the gas-phase silylation Al(CH3)3 + SiHCl3 → Al(SiCl3)(CH3)2 + CH4
functional: transition-state theory with Eckart tunneling on r2SCAN-D4//ωB97X-D3(BJ)
remark: not checked against measurements
log10 of the high-pressure-limit rate constant (cm³ molecule⁻¹ s⁻¹) at 100 °C: -26.9
log10 of the high-pressure-limit rate constant (cm³ molecule⁻¹ s⁻¹) at 200 °C: -24.4
log10 of the high-pressure-limit rate constant (cm³ molecule⁻¹ s⁻¹) at 300 °C: -22.7
log10 of the high-pressure-limit rate constant (cm³ molecule⁻¹ s⁻¹) at 400 °C: -21.4

gas-phase protolysis MoO2Cl2 + (CH3)2NNH2 → MoO2(CH3N(CH3)NH)Cl + HCl
functional: transition-state theory with Eckart tunneling on ωB97M-V//ωB97X-D3(BJ)
remark: this method missed its lab check on rates
log10 of the high-pressure-limit rate constant (cm³ molecule⁻¹ s⁻¹) at 100 °C: -17.6
log10 of the high-pressure-limit rate constant (cm³ molecule⁻¹ s⁻¹) at 200 °C: -17.2
log10 of the high-pressure-limit rate constant (cm³ molecule⁻¹ s⁻¹) at 300 °C: -16.9
log10 of the high-pressure-limit rate constant (cm³ molecule⁻¹ s⁻¹) at 400 °C: -16.6

the gas-phase reaction Mo(cyclo[CH2CHCHCHCHCHCH])(CO)2 + SiF(OH)(OSiH3)2 → MoH(cyclo[CH2CHCHCHCHCHCH])(OSiF(OSiH3)2)(CO)2, second reactant: a molecular model of a silanol beside a fluoride; surface modeled: silica
functional: transition-state theory with Eckart tunneling on ωB97M-V//ωB97X-D3(BJ)
remark: not checked against measurements; overstated, as the saddle lies below the reactants
log10 of the high-pressure-limit rate constant (cm³ molecule⁻¹ s⁻¹) at 100 °C: -16.4
log10 of the high-pressure-limit rate constant (cm³ molecule⁻¹ s⁻¹) at 200 °C: -16.7
log10 of the high-pressure-limit rate constant (cm³ molecule⁻¹ s⁻¹) at 300 °C: -16.8
log10 of the high-pressure-limit rate constant (cm³ molecule⁻¹ s⁻¹) at 400 °C: -16.9

gas-phase abstraction pathway from SiH2I2 + Cl to SiHI2 + HCl
functional: transition-state theory with Eckart tunneling on ωB97M-V//ωB97X-D3(BJ)
remark: a lower saddle may exist; overstated, as the saddle lies below the reactants
log10 of the high-pressure-limit rate constant (cm³ molecule⁻¹ s⁻¹) at 100 °C: -11.1
log10 of the high-pressure-limit rate constant (cm³ molecule⁻¹ s⁻¹) at 200 °C: -11.1
log10 of the high-pressure-limit rate constant (cm³ molecule⁻¹ s⁻¹) at 300 °C: -11.2
log10 of the high-pressure-limit rate constant (cm³ molecule⁻¹ s⁻¹) at 400 °C: -11.2

gas-phase reaction MoH2Cp2 + Si(NH2)4 → MoH(NH2)Cp2 + SiH(NH2)3, second reactant: a molecular model of an amino group; surface modeled: silicon nitride
functional: transition-state theory with Eckart tunneling on PBE0-D3(BJ)//ωB97X-D3(BJ)
remark: not checked against measurements
log10 of the high-pressure-limit rate constant (cm³ molecule⁻¹ s⁻¹) at 100 °C: -46.2
log10 of the high-pressure-limit rate constant (cm³ molecule⁻¹ s⁻¹) at 200 °C: -39.8
log10 of the high-pressure-limit rate constant (cm³ molecule⁻¹ s⁻¹) at 300 °C: -35.6
log10 of the high-pressure-limit rate constant (cm³ molecule⁻¹ s⁻¹) at 400 °C: -32.6

vapor-phase conversion of SiH3N(CH3)2 and Al(CH3)3 into SiH2(CH3)(N(CH3)2) and AlH(CH3)2 via exchange of ligands
functional: transition-state theory with Eckart tunneling on CCSD(T)//ωB97X-D3(BJ)
remark: not checked against measurements
log10 of the high-pressure-limit rate constant (cm³ molecule⁻¹ s⁻¹) at 100 °C: -24.1
log10 of the high-pressure-limit rate constant (cm³ molecule⁻¹ s⁻¹) at 200 °C: -22.4
log10 of the high-pressure-limit rate constant (cm³ molecule⁻¹ s⁻¹) at 300 °C: -21.2
log10 of the high-pressure-limit rate constant (cm³ molecule⁻¹ s⁻¹) at 400 °C: -20.4

reaction RhCl(PF3)2(g) + SiH4(g) → Rh(SiH3)(PF3)2(g) + HCl(g)
functional: transition-state theory with Eckart tunneling on ωB97M-V//ωB97X-D3(BJ)
remark: not checked against measurements
log10 of the high-pressure-limit rate constant (cm³ molecule⁻¹ s⁻¹) at 100 °C: -15.4
log10 of the high-pressure-limit rate constant (cm³ molecule⁻¹ s⁻¹) at 200 °C: -14.8
log10 of the high-pressure-limit rate constant (cm³ molecule⁻¹ s⁻¹) at 300 °C: -14.4
log10 of the high-pressure-limit rate constant (cm³ molecule⁻¹ s⁻¹) at 400 °C: -14.1

gas-phase proton-transfer reaction AlCl3 + HCOOH → Al(HCOO)Cl2 + HCl
functional: transition-state theory with Eckart tunneling on r2SCAN-D4//ωB97X-D3(BJ)
remark: the same calculation in ωB97M-V missed its lab check on rates; overstated, as the saddle lies below the reactants
log10 of the high-pressure-limit rate constant (cm³ molecule⁻¹ s⁻¹) at 100 °C: -10.2
log10 of the high-pressure-limit rate constant (cm³ molecule⁻¹ s⁻¹) at 200 °C: -10.9
log10 of the high-pressure-limit rate constant (cm³ molecule⁻¹ s⁻¹) at 300 °C: -11.3
log10 of the high-pressure-limit rate constant (cm³ molecule⁻¹ s⁻¹) at 400 °C: -11.6

the gas-phase ligand exchange TiBr4 + Al(C2H5)3 → Ti(C2H5)Br3 + Al(C2H5)2Br
functional: transition-state theory with Eckart tunneling on PBE0-D3(BJ)//ωB97X-D3(BJ)
remark: not checked against measurements; overstated, as the saddle lies below the reactants
log10 of the high-pressure-limit rate constant (cm³ molecule⁻¹ s⁻¹) at 100 °C: -13.4
log10 of the high-pressure-limit rate constant (cm³ molecule⁻¹ s⁻¹) at 200 °C: -13.9
log10 of the high-pressure-limit rate constant (cm³ molecule⁻¹ s⁻¹) at 300 °C: -14.2
log10 of the high-pressure-limit rate constant (cm³ molecule⁻¹ s⁻¹) at 400 °C: -14.4

the gas-phase ligand exchange SiCl(CH3)3 + BH3 → SiH(CH3)3 + BH2Cl
functional: transition-state theory with Eckart tunneling on CCSD(T)//ωB97X-D3(BJ)
remark: not checked against measurements
log10 of the high-pressure-limit rate constant (cm³ molecule⁻¹ s⁻¹) at 100 °C: -22.0
log10 of the high-pressure-limit rate constant (cm³ molecule⁻¹ s⁻¹) at 200 °C: -20.2
log10 of the high-pressure-limit rate constant (cm³ molecule⁻¹ s⁻¹) at 300 °C: -19.0
log10 of the high-pressure-limit rate constant (cm³ molecule⁻¹ s⁻¹) at 400 °C: -18.1

insertion reaction RhCl(CO)2 + SiF2 → Rh(SiClF2)(CO)2 in the gas phase
functional: transition-state theory with Eckart tunneling on CCSD(T)//ωB97X-D3(BJ)
remark: the same calculation in ωB97M-V missed its lab check on rates; in ωB97M-V at 300 °C it's limited by collisions, so only an upper bound; overstated, as the saddle lies below the reactants; may be far slower at low pressure; its basis overbinds saddles with such heavy atoms, so the barrier is probably too low
log10 of the high-pressure-limit rate constant (cm³ molecule⁻¹ s⁻¹) at 100 °C: -9.5
log10 of the high-pressure-limit rate constant (cm³ molecule⁻¹ s⁻¹) at 200 °C: -9.5
log10 of the high-pressure-limit rate constant (cm³ molecule⁻¹ s⁻¹) at 300 °C: -9.4
log10 of the high-pressure-limit rate constant (cm³ molecule⁻¹ s⁻¹) at 400 °C: -9.4

gas-phase reaction HF + SiH(NH2)3 → H2 + SiF(NH2)3, second reactant: a molecular model of a hydride on nitride; surface modeled: silicon nitride
functional: transition-state theory with Eckart tunneling on ωB97M-V//ωB97X-D3(BJ)
remark: not checked against measurements
log10 of the high-pressure-limit rate constant (cm³ molecule⁻¹ s⁻¹) at 100 °C: -24.9
log10 of the high-pressure-limit rate constant (cm³ molecule⁻¹ s⁻¹) at 200 °C: -22.6
log10 of the high-pressure-limit rate constant (cm³ molecule⁻¹ s⁻¹) at 300 °C: -21.1
log10 of the high-pressure-limit rate constant (cm³ molecule⁻¹ s⁻¹) at 400 °C: -19.9

the gas-phase ligand exchange MoOF4 + SiH2Cl2 → MoH(O)F3 + SiHCl2F
functional: transition-state theory with Eckart tunneling on CCSD(T)//ωB97X-D3(BJ)
remark: not checked against measurements; its basis overbinds saddles with such heavy atoms, so the barrier is probably too low
log10 of the high-pressure-limit rate constant (cm³ molecule⁻¹ s⁻¹) at 100 °C: -24.6
log10 of the high-pressure-limit rate constant (cm³ molecule⁻¹ s⁻¹) at 200 °C: -22.5
log10 of the high-pressure-limit rate constant (cm³ molecule⁻¹ s⁻¹) at 300 °C: -21.1
log10 of the high-pressure-limit rate constant (cm³ molecule⁻¹ s⁻¹) at 400 °C: -20.2

gas-phase oxidative addition WCp2 + HCl → WHCp2Cl
functional: transition-state theory with Eckart tunneling on PBE0-D3(BJ)//ωB97X-D3(BJ)
remark: the same calculation in ωB97M-V missed its lab check on rates; needs a change of spin, so may be far slower; overstated, as the saddle lies below the reactants; may be far slower at low pressure; strong spin-orbit coupling is left out
base-10 logarithm of the bimolecular rate constant in cm³ molecule⁻¹ s⁻¹ for the triplet path at 100 °C in the high-pressure limit: -10.2
base-10 logarithm of the bimolecular rate constant in cm³ molecule⁻¹ s⁻¹ for the triplet path at 200 °C in the high-pressure limit: -10.8
base-10 logarithm of the bimolecular rate constant in cm³ molecule⁻¹ s⁻¹ for the triplet path at 300 °C in the high-pressure limit: -11.2
base-10 logarithm of the bimolecular rate constant in cm³ molecule⁻¹ s⁻¹ for the triplet path at 400 °C in the high-pressure limit: -11.4

reaction AlH(CH3)2(g) + SiHCl3(g) → AlH(SiCl3)(CH3)(g) + CH4(g)
functional: transition-state theory with Eckart tunneling on PW6B95-D3(BJ)//ωB97X-D3(BJ)
remark: not checked against measurements
log10 of the high-pressure-limit rate constant (cm³ molecule⁻¹ s⁻¹) at 100 °C: -29.6
log10 of the high-pressure-limit rate constant (cm³ molecule⁻¹ s⁻¹) at 200 °C: -26.5
log10 of the high-pressure-limit rate constant (cm³ molecule⁻¹ s⁻¹) at 300 °C: -24.4
log10 of the high-pressure-limit rate constant (cm³ molecule⁻¹ s⁻¹) at 400 °C: -22.9

gas-phase protolysis Pt(CH3)2(cod) + CH3OH → Pt(CH3O)(CH3)(cod) + CH4, cod: 1,5-cyclooctadiene
functional: transition-state theory with Eckart tunneling on ωB97M-V//ωB97X-D3(BJ)
remark: this method missed its lab check on rates
log10 of the high-pressure-limit rate constant (cm³ molecule⁻¹ s⁻¹) at 100 °C: -32.4
log10 of the high-pressure-limit rate constant (cm³ molecule⁻¹ s⁻¹) at 200 °C: -28.8
log10 of the high-pressure-limit rate constant (cm³ molecule⁻¹ s⁻¹) at 300 °C: -26.4
log10 of the high-pressure-limit rate constant (cm³ molecule⁻¹ s⁻¹) at 400 °C: -24.7

gas-phase addition MoO2(acac)2 + H2O → MoO(acac)2(OH)2, acac: acetylacetonate
functional: transition-state theory with Eckart tunneling on PBE0-D3(BJ)//ωB97X-D3(BJ)
remark: not checked against measurements; may be far slower at low pressure
log10 of the high-pressure-limit rate constant (cm³ molecule⁻¹ s⁻¹) at 100 °C: -29.4
log10 of the high-pressure-limit rate constant (cm³ molecule⁻¹ s⁻¹) at 200 °C: -26.3
log10 of the high-pressure-limit rate constant (cm³ molecule⁻¹ s⁻¹) at 300 °C: -24.1
log10 of the high-pressure-limit rate constant (cm³ molecule⁻¹ s⁻¹) at 400 °C: -22.6

the gas-phase silylation Ti(CH3)Cl3 + SiH4 → Ti(SiH3)Cl3 + CH4
functional: transition-state theory with Eckart tunneling on r2SCAN-D4//ωB97X-D3(BJ)
remark: not checked against measurements
log10 of the high-pressure-limit rate constant (cm³ molecule⁻¹ s⁻¹) at 100 °C: -28.3
log10 of the high-pressure-limit rate constant (cm³ molecule⁻¹ s⁻¹) at 200 °C: -25.1
log10 of the high-pressure-limit rate constant (cm³ molecule⁻¹ s⁻¹) at 300 °C: -23.0
log10 of the high-pressure-limit rate constant (cm³ molecule⁻¹ s⁻¹) at 400 °C: -21.4

gas-phase protolysis Pt(MeCp)(CH3)3 + HI → Pt(MeCp)(CH3)2I + CH4
functional: transition-state theory with Eckart tunneling on PW6B95-D3(BJ)//ωB97X-D3(BJ)
remark: the same calculation in ωB97M-V missed its lab check on rates
log10 of the high-pressure-limit rate constant (cm³ molecule⁻¹ s⁻¹) at 100 °C: -25.8
log10 of the high-pressure-limit rate constant (cm³ molecule⁻¹ s⁻¹) at 200 °C: -23.4
log10 of the high-pressure-limit rate constant (cm³ molecule⁻¹ s⁻¹) at 300 °C: -21.8
log10 of the high-pressure-limit rate constant (cm³ molecule⁻¹ s⁻¹) at 400 °C: -20.6

gas-phase reaction HfCpCl3 + SiH(OSiH3)3 → Hf(Si(OSiH3)3)CpCl2 + HCl, second reactant: a molecular model of a hydride; surface modeled: silica
functional: transition-state theory with Eckart tunneling on ωB97M-V//ωB97X-D3(BJ)
remark: not checked against measurements; another of the model's groups binds in the highest saddle, which may lie too low
log10 of the high-pressure-limit rate constant (cm³ molecule⁻¹ s⁻¹) at 100 °C: -46.2
log10 of the high-pressure-limit rate constant (cm³ molecule⁻¹ s⁻¹) at 200 °C: -40.0
log10 of the high-pressure-limit rate constant (cm³ molecule⁻¹ s⁻¹) at 300 °C: -35.9
log10 of the high-pressure-limit rate constant (cm³ molecule⁻¹ s⁻¹) at 400 °C: -33.0

gas-phase proton-transfer reaction AlF3 + HCl → AlClF2 + HF
functional: transition-state theory with Eckart tunneling on r2SCAN-D4//ωB97X-D3(BJ)
remark: the same calculation in ωB97M-V missed its lab check on rates; in ωB97M-V at 300 °C it's limited by the products' separation, so only an upper bound; overstated, as the saddle lies below the reactants
log10 of the high-pressure-limit rate constant (cm³ molecule⁻¹ s⁻¹) at 100 °C: -12.3
log10 of the high-pressure-limit rate constant (cm³ molecule⁻¹ s⁻¹) at 200 °C: -11.5
log10 of the high-pressure-limit rate constant (cm³ molecule⁻¹ s⁻¹) at 300 °C: -11.0
log10 of the high-pressure-limit rate constant (cm³ molecule⁻¹ s⁻¹) at 400 °C: -10.7

the gas-phase reaction CoCp(CO) + Si(OH)(NH2)3 → CoH(OSi(NH2)3)Cp(CO), second reactant: a molecular model of a silanol on nitride; surface modeled: silicon nitride
functional: transition-state theory with Eckart tunneling on r2SCAN-D4//ωB97X-D3(BJ)
remark: not checked against measurements; needs a change of spin, so may be far slower
log10 k_HPL (singlet pathway, T = 100 °C, k in cm³/molecule/s): -22.4
log10 k_HPL (singlet pathway, T = 200 °C, k in cm³/molecule/s): -21.3
log10 k_HPL (singlet pathway, T = 300 °C, k in cm³/molecule/s): -20.5
log10 k_HPL (singlet pathway, T = 400 °C, k in cm³/molecule/s): -19.9

the gas-phase ligand exchange SiF4 + BH3 → SiHF3 + BH2F
functional: transition-state theory with Eckart tunneling on PW6B95-D3(BJ)//ωB97X-D3(BJ)
remark: not checked against measurements
log10 of the high-pressure-limit rate constant (cm³ molecule⁻¹ s⁻¹) at 100 °C: -20.0
log10 of the high-pressure-limit rate constant (cm³ molecule⁻¹ s⁻¹) at 200 °C: -18.4
log10 of the high-pressure-limit rate constant (cm³ molecule⁻¹ s⁻¹) at 300 °C: -17.4
log10 of the high-pressure-limit rate constant (cm³ molecule⁻¹ s⁻¹) at 400 °C: -16.7

the gas-phase oxidative addition NbCp(CO)3 + NH3 → NbH(NH2)Cp(CO)3
functional: transition-state theory with Eckart tunneling on ωB97M-V//ωB97X-D3(BJ)
remark: this method missed its lab check on rates; may be far slower at low pressure
log10 of the high-pressure-limit rate constant (cm³ molecule⁻¹ s⁻¹) at 100 °C: -18.4
log10 of the high-pressure-limit rate constant (cm³ molecule⁻¹ s⁻¹) at 200 °C: -17.5
log10 of the high-pressure-limit rate constant (cm³ molecule⁻¹ s⁻¹) at 300 °C: -16.8
log10 of the high-pressure-limit rate constant (cm³ molecule⁻¹ s⁻¹) at 400 °C: -16.3